Q: What does the Bethe-Salpeter equation (on r²SCAN's bands) give for monoclinic CsCoTi<sub>2</sub>O<sub>6</sub> (C2/m)?
A: The first bright exciton's total oscillator strength is 0.19 per nm³, the ΔE<sub>ST</sub> is 699.2 meV, the oscillator strength of the first bright exciton along its strongest polarization direction is 0.6 per nm³, the S<sub>1</sub> exciton binding energy (BSE) is 1.742 eV, the E(first bright exciton) − E(S<sub>1</sub>) is 1098 meV and the splitting between the lowest singlet and the first non-dark singlet is 0.000 meV.

Task: estimate the the Bethe-Salpeter equation (on r²SCAN's bands) result for triclinic Ca(HSeO<sub>3</sub>)<sub>2</sub>·H<sub>2</sub>O (P-1).
Answer: first bright exciton's total oscillator strength 0.40 per nm³, ΔE<sub>ST</sub> 989.2 meV, oscillator strength of the first bright exciton along its strongest polarization direction 1.2 per nm³, S<sub>1</sub> exciton binding energy (BSE) 1.513 eV, E(first bright exciton) − E(S<sub>1</sub>) 25 meV and splitting between the lowest singlet and the first non-dark singlet 25 meV

Task: estimate the the Bethe-Salpeter equation (on r²SCAN's bands) result for orthorhombic TlIF<sub>4</sub> (Immm).
Answer: first bright exciton's total oscillator strength 0.21 per nm³, ΔE<sub>ST</sub> 793.1 meV, S<sub>1</sub> exciton binding energy (BSE) 1.626 eV and E(first bright exciton) − E(S<sub>1</sub>) 1424 meV

Q: What does the Bethe-Salpeter equation (on r²SCAN's bands) give for NH4InCl4 (I41/a)?
A: The first bright exciton's total oscillator strength is 0.48 per nm³, the lowest-exciton singlet-triplet energy gap ΔE<sub>ST</sub> is 311.5 meV, the oscillator strength of the first bright exciton along its strongest polarization direction is 0.7 per nm³, the S<sub>1</sub> exciton binding energy (BSE) is 1.468 eV and the E(first bright exciton) − E(S<sub>1</sub>) is 0.000 meV.

Task: estimate the the Bethe-Salpeter equation (on r²SCAN's bands) result for AgCN (R3m).
Answer: first bright exciton's total oscillator strength 5.00 per nm³, ΔE<sub>ST</sub> 290.8 meV, S<sub>1</sub> exciton binding energy (BSE) 0.771 eV and E(first bright exciton) − E(S<sub>1</sub>) 0.000 meV

Task: estimate the the Bethe-Salpeter equation (on r²SCAN's bands) result for orthorhombic germanium difluoride (GeF<sub>2</sub>) (P2<sub>1</sub>2<sub>1</sub>2<sub>1</sub>).
Answer: first bright exciton's total oscillator strength 8.06 per nm³, ΔE<sub>ST</sub> 1169.7 meV, S<sub>1</sub> exciton binding energy (BSE) 1.152 eV and E(first bright exciton) − E(S<sub>1</sub>) 92 meV